Formula & Theory & log10 k$_{f}$(200 °C) in s⁻¹ & log10 k$_{f}$(300 °C) in s⁻¹ & log10 k$_{f}$(400 °C) in s⁻¹ & 300 °C reverse rate constant per site at unit coverages, log10(k/s⁻¹) \\
\hline
CH$_{2}$C(C)CH$_{2}$(ads) → CH$_{2}$C(C)CH(ads) + H(ads) on the Ru(0001) surface & harmonic transition-state theory on RPBE//rev-vdW-DF2 & 6.8 & 7.9 & 8.7 & 8.4 \\